Simulation summary

[rVV10] ReTiMoS6 (P3m1, trigonal): lowest ω_opt(Γ) (< 0 if imaginary) = 25.26 cm⁻¹
[DFT (r2SCAN)] Sc3FeRh2 (P4/mmm, tetragonal) (remark: doubtful): lowest ω_opt(Γ) (< 0 if imaginary) = 93.89 cm⁻¹
[DFT (r2SCAN)] Ba2Zn2SiPb (P-6m2, hexagonal): lowest ω_opt(Γ) (< 0 if imaginary) = 45.65 cm⁻¹
[DFT-PBEsol] RbZnAs (P4/nmm): lowest ω_opt(Γ) (< 0 if imaginary) = 54.12 cm⁻¹
[PET-MAD-S 1.6 (machine-learned potential)] KAgSbCl6 (C2): lowest ω_opt(Γ) (< 0 if imaginary) = 10.00 cm⁻¹
[DFT (r2SCAN)] AgInSn2 (P4/mmm, tetragonal): lowest ω_opt(Γ) (< 0 if imaginary) = 24.05 cm⁻¹
[DFT (r2SCAN)] BaMgSe2O6 (R-3, rhombohedral): lowest ω_opt(Γ) (< 0 if imaginary) = 53.36 cm⁻¹
[PET-OMat-S (machine-learned potential)] Sr2Fe3O5 (Cmmm, orthorhombic), on the lattice of Sr2Cu3O5: lowest ω_opt(Γ) (< 0 if imaginary) = -48.03 cm⁻¹
[PET-OMAD-S (machine-learned potential)] Ag2HgSnSe2Te2 (Fmm2, orthorhombic): lowest ω_opt(Γ) (< 0 if imaginary) = 19.54 cm⁻¹, isotropic average of the lattice thermal conductivity tensor at 300 K = 0.497 W/mK, mean phonon thermal conductivity κph at 300 K, excluding phonon-isotope scattering = 0.497 W/mK
[rVV10] Ar (Pm-3n, cubic), at 3 GPa (remark: doubtful: two programs disagree under rVV10): lowest ω_opt(Γ) (< 0 if imaginary) = 45.25 cm⁻¹
[N12] TaNb3As2P2 (Cm, monoclinic): lowest ω_opt(Γ) (< 0 if imaginary) = 140.4 cm⁻¹
[r²SCAN+D3(BJ)] VSe2 (R3m, rhombohedral), at 3 GPa: lowest ω_opt(Γ) (< 0 if imaginary) = 136.8 cm⁻¹
[r²SCAN+rVV10] GaSb3SeTe5 (Pm, monoclinic): lowest ω_opt(Γ) (< 0 if imaginary) = 18.20 cm⁻¹
[DFT (r2SCAN)] CsCdYF6 (P312, trigonal): lowest ω_opt(Γ) (< 0 if imaginary) = 55.67 cm⁻¹, relative permittivity εr (electronic contribution, averaged over directions) = 1.983, n_avg (long-wavelength limit, mean over directions) = 1.408, birefringence n∥ − n⊥ relative to the optic axis = -0.043
[PET-OMat-S (machine-learned potential)] BaZrF6 (Cmme): lowest ω_opt(Γ) (< 0 if imaginary) = 26.41 cm⁻¹
[r²SCAN+D4] Ba4SSe3 (R-3m): lowest ω_opt(Γ) (< 0 if imaginary) = 50.08 cm⁻¹, relative permittivity εr (electronic contribution, averaged over directions) = 4.688, n_avg (long-wavelength limit, mean over directions) = 2.165, birefringence n∥ − n⊥ relative to the optic axis = -0.001
[DFT (r2SCAN)] Pb5SSe3Te (I4mm, tetragonal), -0.75% uniaxial strain along [001]: lowest ω_opt(Γ) (< 0 if imaginary) = -61.63 cm⁻¹
[PET-OMat-S (machine-learned potential)] ZnGePAs (R3m, rhombohedral), at 2 GPa: lowest ω_opt(Γ) (< 0 if imaginary) = 62.28 cm⁻¹
[PET-OMAD-S (machine-learned potential)] CuIn2PSe2 (I-4m2, tetragonal), at 2 GPa: lowest ω_opt(Γ) (< 0 if imaginary) = 46.96 cm⁻¹
[DFT-PBEsol] Al4PAs3 (P-4m2, tetragonal): lowest ω_opt(Γ) (< 0 if imaginary) = 81.21 cm⁻¹, relative permittivity εr (electronic contribution, averaged over directions) = 9.187, isotropic average of the lattice thermal conductivity tensor at 300 K = 44.29 W/mK, phonon thermal conductivity perpendicular to the c-axis at 300 K = 47.22 W/mK, c-axis phonon thermal conductivity κph at T = 300 K = 38.43 W/mK, mean phonon thermal conductivity κph at 300 K, excluding phonon-isotope scattering = 44.29 W/mK
[optPBE-vdW] KNa2P (Fm-3m): lowest ω_opt(Γ) (< 0 if imaginary) = 128.2 cm⁻¹
[r²SCAN+D3(BJ)-ATM] GaAlP2 (Pmm2): lowest ω_opt(Γ) (< 0 if imaginary) = 83.12 cm⁻¹, relative permittivity εr (electronic contribution, averaged over directions) = 8.260, n_avg (long-wavelength limit, mean over directions) = 2.874
[DFT-PBEsol] Li3TaSe4 (P-43m): lowest ω_opt(Γ) (< 0 if imaginary) = 53.53 cm⁻¹, relative permittivity εr (electronic contribution, averaged over directions) = 3.460, n_avg (long-wavelength limit, mean over directions) = 1.860, birefringence n∥ − n⊥ relative to the optic axis = 0.000
[PET-OMAD-S+D3(BJ) (machine-learned potential)] MgCd4Te5 (I-4): lowest ω_opt(Γ) (< 0 if imaginary) = 36.73 cm⁻¹, isotropic average of the lattice thermal conductivity tensor at 300 K = 3.248 W/mK, phonon thermal conductivity perpendicular to the c-axis at 300 K = 3.326 W/mK, c-axis phonon thermal conductivity κph at T = 300 K = 3.090 W/mK, mean phonon thermal conductivity κph at 300 K, excluding phonon-isotope scattering = 3.287 W/mK
[Stillinger-Weber (force field)] ZnHgSeTe (P3m1, trigonal), -1.5% biaxial strain in the (001) plane: lowest ω_opt(Γ) (< 0 if imaginary) = 29.14 cm⁻¹
[DFT (r2SCAN)] HfRu2B2 (I4/mmm, tetragonal), at 8 GPa: lowest ω_opt(Γ) (< 0 if imaginary) = 129.2 cm⁻¹
[HSEsol] SnP3 (Pmm2), on the lattice of SnAs3: lowest ω_opt(Γ) (< 0 if imaginary) = -269.1 cm⁻¹
[DFT-PBEsol] purple plague (AuAl2), -0.5% biaxial strain in the (111) plane: lowest ω_opt(Γ) (< 0 if imaginary) = 231.5 cm⁻¹
[PET-MAD-S 1.6 (machine-learned potential)] AcSBr (P4/nmm, tetragonal): lowest ω_opt(Γ) (< 0 if imaginary) = 47.77 cm⁻¹
[optPBE-vdW] Mg2LaHgP3 (P63/mmc, hexagonal), +2.4% uniaxial strain along [11-20] (remark: doubtful: differences from other cells or methods may come from unequal k-meshes, smearings or other settings): lowest ω_opt(Γ) (< 0 if imaginary) = 21.18 cm⁻¹
[MACE-MPA-0 (machine-learned potential)] Cs2Ag2SeTe (P-6m2, hexagonal), on the lattice of Rb2Ag2SeTe: lowest ω_opt(Γ) (< 0 if imaginary) = 37.71 cm⁻¹
[DFT (r2SCAN)] Ca2AuP (R3m, rhombohedral): lowest ω_opt(Γ) (< 0 if imaginary) = 70.60 cm⁻¹, phonon thermal conductivity perpendicular to the c-axis at 300 K = 1.800 W/mK, mean phonon thermal conductivity κph at 300 K, excluding phonon-isotope scattering = 1.693 W/mK